First-principles data

* gas-phase dissociative ionization e⁻ + FeCpMe(CO)2 → FeCp(CO)2 + CH3⁺ + 2 e⁻: ωB97M-V//ωB97X-D3(BJ) (remark: not checked against measurements) thermochemical threshold at 0 K 11.55 eV
* amorphous In2O3, O atom (bonded to 4 In at 2.07 to 2.21 Å), defect-free, quenched sample 6: LAK on r2SCAN geometries (remark: such values missed their lab check; a learned potential made the glass) nuclear quadrupole coupling constant C_Q of ¹⁷O 0.97 MHz
* bare Mo(110), Ge atom (bonded to 4 Mo of the surface) of reacted GeCl4 (split into Ge (on Mo) and 4 × Cl (on Mo)), coverage 0.89 per nm²: RPBE ΔSCF on r2SCAN+rVV10 geometries (remark: its lab check passed, but had no case like this; a 3p hole stands in for the 3d one; other products may be lower) Ge 3d5/2 BE (vs. E_F, one-point calibration to experiment) 28.03 eV
* hydroxylated α-Al2O3(0001) (5.1 terminal OH/nm², 5.1 bridging OH/nm²), C atom (bonded to 2 O and C) of intact adsorbed acetic acid, coverage 0.73 per nm²: r2SCAN+rVV10 (remark: a bond of the surface opens) distance from C to its nearest bonded O neighbour 1.26 angstrom, longest C-O bond distance 1.29 angstrom, d_C-C 1.48 angstrom, Δz above the uppermost heavy atom of the adsorbate-free surface 0.7 angstrom
* antipolar o-Hf0.5Zr0.5O2 (Pbca) with 12.5% Sc cation substitution compensated by 3.12% vacancies on the O sublattice, clamped to the polar phase's (001) plane at 0% biaxial strain, in its own lowest orientation, one quasi-random Hf14Zr14Sc4O62 cell: HSE06 on r2SCAN+rVV10 geometries (remark: not checked against measurements) HOMO energy relative to the polar Pca2_1 film, anion-aligned -0.09 eV, CBM relative to the polar Pca21 film's CBM, anion-aligned -0.05 eV
* AlN with dual cation substitution by Be (25%) and Hf (25%) in the layered-hexagonal (h-BN-type) phase, layers held planar, stress-free, one quasi-random Al24Be12Hf12N48 cell: r2SCAN+rVV10 V per cation 20.96 Å3, lattice parameter ratio c/a 1.313
* OH⁻ attack on Si(GeH3)2F–H (molecular model of SiGe) in water with rupture of the Si–H bond, 3 further explicit waters, etchant at 1 mol/L, associative path: r2SCAN-D4/SMD//B3LYP-D4 (remark: this method missed its lab check; the change with temperature is unreliable) log10 of the Eyring rate constant per bond (s⁻¹) at 80 °C and 1 M etchant 6.6
* gaseous IrOI2, name: diiodooxoiridium: binary-encounter-Bethe (BEB) theory on G0W0 levels//ωB97X-D3(BJ) (remark: not checked against measurements) maximum total EI cross section 17.8 Å², electron impact energy at maximum σ_ion 64 eV
* gas-phase reaction B(CH3)3 + HI → BI(CH3)2 + CH4: ωB97X-D3(BJ) B–C interatomic distance for the bond that reacts in the first reactant 1.58 angstrom, Mayer bond order (MBO) of the reactive B–C bond in the first reactant 1.19, Hirshfeld partial charge on the B atom of the first reactant 0.20 e, d(H–I) of the reacting bond in the second reactant 1.61 angstrom, H–I Mayer bond order in the second reactant (reacting bond) 0.99
* rock salt GaN with Mg on 8.33% of the cation sites and Ge on 8.33% of the cation sites, stress-free, one quasi-random Ga40Mg4Ge4N48 cell: r2SCAN+rVV10 (remark: the same calculation in HSE06 missed its lab check) calculated energy gap (counting any defect levels) 1.31 eV
* RuCl4 adsorbed on Al-terminated RuAl(100) precovered with 22.3 Ru per nm², 1.07 nm² cell: rev-vdW-DF2 (remark: the surface itself rearranges; the program warned about an electronic state; the layer rearranges into a lower form than its reference; it may split as it lands; the layer has a lower arrangement that the search missed; the layer is metastable) minimum Ru(ads)-Ru(surf) bond distance 2.59 angstrom, d_min(Cl–Ru), adsorbate Cl to surface Ru 2.34 angstrom, longest Ru–Cl bond in the adsorbed species 2.45 angstrom
* 4H-carborundum (P63mc), Mg_Si-F_i pair, 4H polytype, charge 0, spin 1/2, on the quasi-cubic site of Si, about Cs symmetry, nucleus: Si with 4 C at 1.86 to 1.93 Å and 1 Mg at 2.64 Å, 1.86 Å from the atom with the most spin: DD-PBE0 on HSE06 geometries integrated spin magnetization in the atom's Voronoi volume 0.013 electrons